{"compound": "YAg2ScS4", "space_group": "P2/m", "method": "r²SCAN", "Ag 4d orbital occupancy per atom": 9.9, "mean energy of the filled silver 4d states measured from the valence band edge [eV]": -2.96, "Y 4d orbital occupancy per atom": 1.8, "Sc 3d orbital occupancy per atom": 1.6, "S 3p orbital occupancy per atom": 4.9, "mean energy of the filled sulfur 3p states measured from the valence band edge [eV]": -2.79}
{"compound": "Na2MgPaS4", "space_group": "#10", "method": "r²SCAN", "Pa 6d orbital occupancy per atom": 2.7, "Pa 5f orbital occupancy per atom": 1.7, "mean energy of the filled protactinium 5f states measured from the valence band edge [eV]": -2.40, "S 3p orbital occupancy per atom": 4.9, "mean energy of the filled sulfur 3p states measured from the valence band edge [eV]": -4.06}
{"compound": "Ba3GeTe4", "space_group": "#31", "method": "r2SCAN+rVV10", "Ba 5p orbital occupancy per atom": 6.0, "mean energy of the filled barium 5p states measured from the valence band edge [eV]": -12.72, "Ge 4s orbital occupancy per atom": 1.9, "mean energy of the filled germanium 4s states measured from the valence band edge [eV]": -6.71, "Ge 4p orbital occupancy per atom": 2.1, "Te 5s orbital occupancy per atom": 1.8}
{"compound": "La8Si5Sb", "space_group": "I-4", "method": "r²SCAN", "La 5d orbital occupancy per atom": 2.0, "occupied La 5d band center relative to the Fermi level [eV]": -2.05, "La 4f orbital occupancy per atom": 0.1, "occupied La 4f band center relative to the Fermi level [eV]": -1.37, "Si 3p orbital occupancy per atom": 3.0, "occupied Si 3p band center relative to the Fermi level [eV]": -1.55}